Calculated properties

compound & symmetry & system & functional & remark & result \\
\hline
cubic Y2O3 & Ia-3 & Ca on Y's site next to Hf on Y's site, charge +1, spin 1/2, on the Y site with 6 O at a mean 2.28 Å and the Y site with 6 O at a mean 2.28 Å, about C1 symmetry, nucleus: O with 3 Y at 2.24 to 2.29 Å and 1 Ca at 2.35 Å, 2.95 Å from the atom with the most spin & r2SCAN on HSE06 geometries & - & electric quadrupole interaction constant eQV_zz/h of O-17 0.99 MHz; net unpaired spin inside the atomic Voronoi polyhedron 0.041 electrons \\
a-Al₂O₃ (7.2 OH/nm²) & - & N atom (bonded to 2 C and Hf, and to Al of the surface) of intact adsorbed Hf(NEtMe)4, adsorption density 0.45 nm⁻² & r2SCAN+rVV10 & one small patch, and a learned potential made the glass; the surface is metastable, as it has a lower form; at best metastable, as a reacted form is lower & length of the shortest nitrogen–carbon bond 1.48 Å; maximum N–C bond length 1.49 Å; N-Hf bond distance 2.28 Å; adsorbate–surface N–Al bond length 1.97 Å; height h above the top non-H atom of the adsorbate-free slab 0.1 Å \\
β-Si₃N₄ & - & Mg–Si defect pair (Mg_Si–Si_N), 3-coordinate N site, mean N–Si bond length 1.73 Å, spin-only moments 1 μB (charge 0) and 0 μB (charge -1), charge -1 in a higher-lying local minimum & DD-r2SCAN & such values missed their lab check & emission FWHM at 0 K for electron capture in charge state 0 0.55 eV; PL band width W(0 K) for hole capture by the -1 state 0.56 eV \\
layered hexagonal (held flat) GaN with Sr on 8.33% of the cation sites and Ge on 8.33% of the cation sites & - & stress-free, one quasi-random Ga40Sr4Ge4N48 cell & PBEsol & not checked against measurements & a 3.403 Å; unit-cell parameter c 4.665 Å \\
an isolated pair of neutral Os and Hg atoms & - & lowest electronic state found, the interaction energy over the bare nuclei's repulsion & scalar-relativistic r2SCAN & not checked against measurements; lacks spin-orbit coupling, which matters here & Coulomb screening function at an internuclear distance of 2 Å 9.71e-05; Coulomb screening function at an internuclear distance of 2.2 Å 2.94e-05; Coulomb screening function at an internuclear distance of 2.4 Å -6.94e-07; Coulomb screening function at an internuclear distance of 2.6 Å -1.12e-05 \\
perovskite SrZrO₃ with 1 Bi and 1 Na both substituting for Sr per 8 formula units & - & lowest-energy config. found, stress = 0, SG P1, pseudocubic a ≤ b ≤ c & PBEsol on r2SCAN+rVV10 geometries & not checked against measurements; functionals give different space groups & site-averaged aa component of the O Born effective charge tensor -2.85 e; mean Born charge of oxygen in the b direction -2.80 e; Born effective charge along c averaged over all O ions -2.79 e \\
a-InGaZnO (In:Ga:Zn = 3:1:1) & - & O atom (bonded to 3 In at 2.05 to 2.22 Å), defect-free quenched configuration #7 & r2SCAN with semicore states & such values missed their lab check; a learned potential made the glass & ¹⁷O C_Q 6.08 MHz \\
the gas-phase ion-pair formation e⁻ + SbMe2(NHtBu) → SbMe2⁻ + NHtBu⁺ (rearranged) + e⁻ & - & - & ωB97M-V//ωB97X-D3(BJ) & not checked against measurements & thermodynamic threshold energy at 0 K 6.62 eV \\